Calculated properties

crystal	symmetry	theory	net magnetization [μ_B/atom]
LiHCl2	R-3m	r²SCAN	0.00